{"formula": "KHBr2", "sg": "P63/mmc", "case": "(11-20) surface plane, 12.8 Å film", "xc": "r²SCAN+rVV10", "surface energy [J/m^2]": 0.16}
{"formula": "NiCu5", "sg": "Amm2", "case": "(010) surface plane, 6.3 Å film", "xc": "r²SCAN+rVV10", "remark": "doubtful: it includes the strain energy of another functional's geometry", "surface energy [J/m^2]": 2.23}